Simulation summary

Crystal; Space group; System; Functional; Remark; Result
alpha-aluminum(III) oxide; R-3c, rhombohedral; complex formed by an interstitial H atom and an interstitial H atom, charge +2, C1 symmetry, atom: one of the defect's two H, with 1 O as neighbours; DFT (r2SCAN); -; "H···A distance (A = nearest acceptor faced by O–H, here O) 1.7 Å; D···A distance (O–H···O, nearest acceptor faced by the bond) 2.69 Å; O-H···O angle to the nearest acceptor that the O-H bond points toward 174 °"
HfZrO4 (hafnium zirconate); Pc, monoclinic; complex formed by an interstitial H atom and Y at the Hf position, polar orthorhombic phase, Hf and Zr in alternate (001) planes, charge 0, C1 symmetry, atom: the defect's H, with 1 O, 1 Zr and 1 Hf as neighbours; DFT (r2SCAN); -; "H···A distance (A = nearest acceptor faced by O–H, here O) 1.97 Å; D···A distance (O–H···O, nearest acceptor faced by the bond) 2.69 Å; O-H···O angle to the nearest acceptor that the O-H bond points toward 129 °"
rutile germanium(IV) oxide; -; interstitial H atom, charge +1, Cs symmetry, atom: the defect's H, with 1 O as neighbours; DFT (r2SCAN); -; "H···A distance (A = nearest acceptor faced by O–H, here O) 1.92 Å; D···A distance (O–H···O, nearest acceptor faced by the bond) 2.91 Å; O-H···O angle to the nearest acceptor that the O-H bond points toward 172 °"
hexagonal La2O3; P-3m1; interstitial H next to interstitial H, charge +2, at a 4-fold site of O, C1 but nearly Cs symmetry, atom: one of the defect's two H, with 1 O and 3 La as neighbours; DFT (r2SCAN); -; "H···A distance (A = nearest acceptor faced by O–H, here O) 1.68 Å; D···A distance (O–H···O, nearest acceptor faced by the bond) 2.66 Å; O-H···O angle to the nearest acceptor that the O-H bond points toward 178 °"
monoclinic hafnium(IV) oxide; P21/c, monoclinic; complex formed by an interstitial H atom and Y at the Hf position, charge 0, C1 symmetry, atom: the defect's H, with 1 O, 1 Hf and 1 Y as neighbours; DFT (r2SCAN); -; "H···A distance (A = nearest acceptor faced by O–H, here O) 1.9 Å; D···A distance (O–H···O, nearest acceptor faced by the bond) 2.56 Å; O-H···O angle to the nearest acceptor that the O-H bond points toward 123 °"
bixbyite diindium trioxide; Ia-3, cubic; complex formed by an interstitial H atom and N at the O position, charge 0, C1 symmetry, atom: the defect's H, with 1 N as neighbours; DFT (r2SCAN); -; "H···O distance to the nearest acceptor that the N–H bond points toward 2.01 Å; N···O distance to the nearest acceptor that the N–H bond points toward 2.8 Å; N–H···O bond angle for the closest acceptor that N–H points towards 132 °"
baddeleyite (zirconium(IV) oxide); -; complex formed by a native O interstitial and an interstitial H atom, charge -1, C1 symmetry, atom: the defect's H, with 1 O and 2 Zr as neighbours; DFT (r2SCAN); -; "H···A distance (A = nearest acceptor faced by O–H, here O) 1.95 Å; D···A distance (O–H···O, nearest acceptor faced by the bond) 2.88 Å; O-H···O angle to the nearest acceptor that the O-H bond points toward 162 °"
monoclinic gallium sesquioxide; -; complex formed by an interstitial H atom and N at the O position, defect charge 0, O site with coordination number 3, local symmetry Cs; DFT (r2SCAN); -; "H···A distance (A = nearest acceptor faced by the defect H, here O) 1.686 Å; nitrogen–hydrogen bond distance in the defect center 1.028 Å; net μ_spin 0 μ_B"
alpha-quartz SiO2; P3221; vacancy of Si next to interstitial H, charge -1, C1 symmetry, atom: the defect's H, with 1 O as neighbours; DFT (r2SCAN); may depend on the cell's size and k-points; "H···A distance (A = nearest acceptor faced by O–H, here O) 1.44 Å; D···A distance (O–H···O, nearest acceptor faced by the bond) 2.5 Å; O-H···O angle to the nearest acceptor that the O-H bond points toward 175 °"